Relaxed structures from a DFT study of the recoil ejection of SiF(NH2) from the surface of β-Si3N4(0001) with 6.0 NH2 and 6.0 NH per nm², then modified (added HF: 0.7 per nm²)

They can include metastable forms, forms that only their symmetry keeps from distorting, and reference structures, such as a clean host or a free molecule. Many lattices were held, and may come from another functional. Learned potentials proposed many of the starting structures, and made any amorphous part.

A slab (1 F, 46 H, 69 N and 45 Si atoms), relaxed in r2SCAN with the first 60 atoms held:
161
Lattice="13.1581 0 0 -6.5791 11.3953 0 0 0 24.1" pbc="T T F"
H 10.907 0.976 2
H 6.859 1.361 2
H 1.971 1.461 2
H 4.328 4.775 2
H 0.28 5.159 2
H 8.55 5.26 2
H -2.251 8.573 2
H 6.859 8.958 2
H 1.971 9.058 2
H 4.546 1.866 2.36
H -0.657 2.727 2.36
H 9.269 3.005 2.359
H -2.033 5.664 2.36
H 5.922 6.525 2.36
H 2.689 6.803 2.359
H 4.546 9.463 2.36
H -0.657 10.323 2.36
H -3.89 10.602 2.359
N 8.772 0 3.197
Si 10.487 0.212 3.197
Si 7.731 1.379 3.197
Si 1.52 2.207 3.197
N -0.203 2.392 3.197
N 4.609 2.426 3.197
N 8.752 2.779 3.197
N 2.193 3.798 3.197
Si 3.908 4.011 3.197
Si 1.152 5.177 3.197
Si 8.099 6.006 3.197
N -1.97 6.225 3.197
N 6.376 6.191 3.197
N 2.173 6.577 3.197
N -4.386 7.597 3.197
Si -2.672 7.809 3.197
Si 7.731 8.975 3.197
Si 1.52 9.804 3.197
N -0.203 9.989 3.197
N 4.609 10.023 3.197
N -4.406 10.375 3.197
N 4.386 0 4.649
N 10.985 1.02 4.649
N 1.97 1.372 4.649
N 6.783 1.406 4.649
Si 5.059 1.591 4.649
Si -1.152 2.42 4.649
Si 9.251 3.586 4.649
N -2.193 3.799 4.649
N 4.406 4.818 4.649
N 0.203 5.205 4.649
N 8.549 5.171 4.649
Si -1.52 5.389 4.649
Si 5.427 6.218 4.649
Si 2.672 7.384 4.649
N 4.386 7.597 4.649
N -2.173 8.617 4.649
N 1.97 8.969 4.649
N 6.782 9.003 4.649
Si 5.059 9.188 4.649
Si -1.152 10.017 4.649
Si -3.908 11.183 4.649
N 8.764 0.003 6.119
Si 10.482 0.198 6.093
Si 7.737 1.395 6.103
Si 1.507 2.222 6.085
N -0.224 2.384 6.113
N 4.634 2.418 6.098
N 8.753 2.801 6.098
N 2.197 3.804 6.145
Si 3.919 4.001 6.115
Si 1.156 5.192 6.123
Si 8.083 6.004 6.103
N -1.949 6.208 6.102
N 6.358 6.183 6.094
N 2.174 6.598 6.093
N 8.773 7.592 6.127
Si -2.662 7.79 6.104
Si 7.739 8.981 6.102
Si 1.506 9.807 6.101
N -0.219 9.979 6.095
N 4.621 10.015 6.091
N -4.396 10.378 6.094
N 10.946 1.005 7.546
N 2.046 1.362 7.46
Si 2.676 7.417 7.542
Si -3.887 11.175 7.548
N 6.8 1.421 7.566
Si 5.081 1.577 7.553
Si -1.188 2.398 7.57
Si 9.242 3.61 7.56
N 4.413 4.796 7.58
N 0.23 5.209 7.593
N 8.531 5.183 7.562
Si -1.488 5.381 7.571
Si 5.415 6.207 7.557
N 4.396 7.605 7.629
N -2.172 8.597 7.559
N 1.964 8.991 7.555
N 6.804 9.034 7.562
Si 5.082 9.189 7.552
Si -1.15 9.988 7.561
N 10.963 3.797 7.659
N -2.171 11.378 7.661
H 2.522 2.006 8.094
H 0.718 1.911 8.665
N 4.502 2.438 8.915
N 8.739 2.735 8.943
N -2.038 6.25 8.935
N 6.431 6.24 8.924
N 2.189 6.557 8.913
N -0.15 9.99 8.945
N 4.562 10.052 8.931
Si 10.458 0.218 9.009
Si 7.719 1.366 9.033
N -0.195 2.275 8.965
Si 8.119 6.029 9.02
Si -2.682 7.826 9.026
Si 7.722 8.982 9.033
Si 1.543 9.792 9.034
N -4.419 10.372 8.972
Si 3.937 4.053 9.082
Si 1.142 5.222 9.103
N -4.385 7.621 9.186
N 2.182 11.394 9.209
N 2.244 3.931 9.35
H 9.476 2.746 9.647
H -2.427 5.618 9.637
H 2.899 6.594 9.643
H 6.068 6.884 9.628
H 4.185 9.413 9.634
H -3.651 10.299 9.646
H -0.515 10.641 9.641
H 4.298 1.813 9.691
H 1.927 3.108 9.851
N 11.009 1.099 10.392
N 6.714 1.328 10.441
N 8.657 5.202 10.439
N -2.236 8.72 10.438
N 6.727 8.898 10.442
N 2.094 8.968 10.448
H 1.189 0.228 10.521
Si -0.593 1.782 10.528
N 4.521 4.84 10.485
H -0.53 6.061 10.493
H 6.14 2.14 10.64
H 8.325 4.26 10.6
H 5.486 5.083 10.648
N 0.266 5.436 10.553
H 1.74 8.037 10.637
H -1.249 8.888 10.593
H 6.092 9.667 10.62
N 0.766 0.943 11.112
H 0.022 4.626 11.109
H 10.436 1 11.223
H 7.184 1.008 11.281
H 3.945 4.819 11.315
H 8.651 5.75 11.291
H -2.687 8.399 11.288
H 7.231 8.648 11.287
H 2.105 9.533 11.29
F -0.802 2.925 11.656
H 0.909 0.762 12.096
